Simulation summary

According to DFT-PBE, the (11-20) face of SnGe5 [P3m1, no. 156] (6.3 Å film, hydrogen-capped) has a distance between the slab's top and bottom atomic planes, not counting H of 4.356 angstrom and a minimum interatomic distance excluding H atoms of 2.475 angstrom.